Computed values

the gas-phase reaction GaCl3(NH3) → GaCl3 + NH3 was studied in PBE0-D3(BJ), where its Ga-N distance to the leaving ligand in the reactant equals 2.061 Å, its total Wiberg-Mayer bond order to the leaving ligand equals 0.44, its relaxed force constant of the bond that breaks equals 124 N/m, its Bader charge on the leaving ligand in the reactant equals 0.16 e and its electronic dissociation energy to unrelaxed fragments equals 165 kJ/mol.
Na on Ti's site in Ti5Si3 (P63/mcm) (the lowest of the inequivalent sites) was studied in PBEsol on r2SCAN geometries (remark: not checked against measurements), where its solution energy (against bulk Na and bulk Ti) equals 3.01 eV.